PtPdTeSe3 (space group Pc), (010) surface, 18.0 Å film | HSE12s | calculated E_gap 0.00 eV
Zr₅SnSb₂ (space group C2/c), neutral H interstitial (Hᵢ), 32 atoms per supercell | HSE | D(E) averaged from about 0.4 eV below to about 0.4 eV above EF 0.578 states/eV per atom
K₂Mg₂Si₂O₇ (space group P3̄1m), (101̄0) facet, film thickness 8.8 Å | SOGGA | E_vac − E_CBM 0.82 eV
Cs₄AuHCl₂ (space group P2/m), Br on the Cl site (Br_{Cl}) (site 1 of 2), 1-in-8 replacement | r²SCAN | ΔE_sub 0.23 eV
C14 Laves phase ScTc₂ (space group P6₃/mmc), (101̄0) facet, film thickness 9.0 Å | r²SCAN | surface energy 2.25 J/m2
Sr₄Bi₂S (space group I4/mmm) | DD-r²SCANH | calculated E_gap 1.25 eV
Ti₂NiPd₃Si₂Ge₂ (space group C2) | PET-OMat-S (machine-learned potential) | polycrystalline transverse sound velocity 2.084 km/s | ΘD (elastic) 281.9 K
Ti₂ZnGe₃ (space group Amm2), (010) facet, film thickness 5.5 Å | r²SCAN | calculated E_gap 0.00 eV